Task: estimate the DFT (r2SCAN) result for Hg2CuBaF8 in P-1.
Answer: formation energy -2.27 eV per atom

Task: estimate the DFT (r2SCAN) result for Tm2Rh3Ge5 in C2/c.
Answer: formation energy -0.80 eV per atom

Q: What does DFT (r2SCAN) give for Zr3GeO in Cmcm?
A: The formation energy is -1.62 eV per atom.

Q: What does r²SCAN+rVV10 give for PuY2K2S6 in C2/m?
A: The formation energy is -2.07 eV per atom.

Q: What does r²SCAN+rVV10 give for KPbBr3 (potassium lead tribromide) in R3c?
A: The formation energy is -1.40 eV per atom.

Q: What does DFT (r2SCAN) give for Nb2BeB in Amm2?
A: The formation energy is -0.57 eV per atom.

Q: What does r²SCAN+rVV10 give for NpAuRbTe3 in Cmcm?
A: The formation energy is -0.99 eV per atom.

Q: What does r²SCAN+U give for MoCd2KF8 in P2/m?
A: The formation energy is -2.66 eV per atom.

Q: What does DFT (r2SCAN) give for Ta3V7Si6 in P-62m?
A: The formation energy is -0.63 eV per atom.

Task: estimate the DFT (r2SCAN) result for In3Au2Ba2 in C2/m.
Answer: formation energy -0.60 eV per atom

Q: What does DFT (r2SCAN) give for IrScCa2O6 in P21/c?
A: The formation energy is -2.64 eV per atom.

Q: What does DFT (r2SCAN) give for Zr2VPd in P4/mmm?
A: The formation energy is -0.35 eV per atom.

Q: What does r²SCAN+rVV10 give for C7H4CuN4O3 in P-1?
A: The formation energy is -0.15 eV per atom.

Q: What does DFT (r2SCAN) give for Fe2PtAl3 in P4/mmm?
A: The formation energy is -0.47 eV per atom.

Task: estimate the r²SCAN+U+rVV10 result for MnFr2Br6 in Fm-3m.
Answer: formation energy -1.34 eV per atom

Q: What does DFT (r2SCAN) give for URb2Te3O12 in R-3m?
A: The formation energy is -1.76 eV per atom.

Q: What does DFT (r2SCAN) give for Zn4Pt3MgCa2 in P-4m2?
A: The formation energy is -0.68 eV per atom.

Task: estimate the DFT (r2SCAN) result for Au4MnY in P4/mmm.
Answer: formation energy -0.57 eV per atom

Task: estimate the r²SCAN+rVV10 result for TiHfSe4 in C2/m.
Answer: formation energy -1.41 eV per atom

Task: estimate the DFT (r2SCAN) result for PdAgZn2 in Fm-3m.
Answer: formation energy -0.30 eV per atom

Q: What does DFT (r2SCAN) give for Mg4Pd2GeSi in P-6m2?
A: The formation energy is -0.43 eV per atom.

Task: estimate the DFT (r2SCAN) result for LiSc2Mg5 in I4/mmm.
Answer: formation energy -0.03 eV per atom

Q: What does DFT (r2SCAN) give for Zn2Ca3 in P42/mnm?
A: The formation energy is -0.20 eV per atom.

Task: estimate the r²SCAN+rVV10 result for Cs4AuBr3 in Cmmm.
Answer: formation energy -1.56 eV per atom

Task: estimate the DFT (r2SCAN) result for BaB2O5H2 in P2/c.
Answer: formation energy -2.38 eV per atom

Q: What does DFT (r2SCAN) give for Co2Fe3 in P4/mmm?
A: The formation energy is -0.19 eV per atom.

Task: estimate the DFT (r2SCAN) result for Rh4FeMn3 in Pmmm.
Answer: formation energy -0.39 eV per atom

Task: estimate the DFT (r2SCAN) result for DyTbSi2O7 in C2.
Answer: formation energy -3.51 eV per atom

Task: estimate the DFT (r2SCAN) result for Ni2YGe in Pnma.
Answer: formation energy -0.62 eV per atom

Q: What does DFT (r2SCAN) give for RuSc3Ge3 in C2/m?
A: The formation energy is -0.84 eV per atom.

Task: estimate the r²SCAN+rVV10 result for AlSbSe3 in Cmc21.
Answer: formation energy -0.61 eV per atom

Q: What does DFT (r2SCAN) give for CrAgBaSe3 in P21/m?
A: The formation energy is -1.14 eV per atom.